Simulation summary

At the LAK on r2SCAN geometries level, an O atom (bonded to 4 Zn; 3.15 Å from the defect) at interstitial H (charge +1; as a hydroxyl; nearest metals Ga at 2.2 Å, Zn at 2.3 Å, Zn at 2.4 Å, In at 3.1 Å and Ga at 3.1 Å) in amorphous InGaZnO4 of low density (4.75 g/cm³) (remark: such values missed their lab check; a learned potential made the glass; includes a lasting rearrangement of the glass) shows a nuclear quadrupole coupling constant C_Q of ¹⁷O of 2.10 MHz.